DFT results

- orthorhombic SrZrO3 [Imma]: HSE06@PBE computed Eg 5.43 eV